First-principles data

Within r2SCAN+rVV10, Be₃Sb₂P₄ (P2₁/m) is found to have a cell volume per atom of 19 Å³ per atom.

WNi₃P₄ (C2/m) was studied in r2SCAN+rVV10, where its cell volume per atom equals 13 Å³ per atom.

MgPo (F4̄3m) was studied in r2SCAN meta-GGA, where its cell volume per atom equals 37 Å³ per atom.

Tl₂Hg₃PoTe₃ (P1̄) was studied in r2SCAN+rVV10, where its cell volume per atom equals 33 Å³ per atom.

Within r2SCAN meta-GGA, Er2LuC2 (R-3m) is found to have a cell volume per atom of 20 Å³ per atom.

Within r2SCAN meta-GGA, Sc3GaO4 (P-3) is found to have a cell volume per atom of 13 Å³ per atom.

YSbSe₄ (Cm) was studied in r2SCAN+rVV10, where its cell volume per atom equals 27 Å³ per atom.

Ga₂GeO₅ (Pnnm) was studied in r2SCAN meta-GGA, where its cell volume per atom equals 12 Å³ per atom.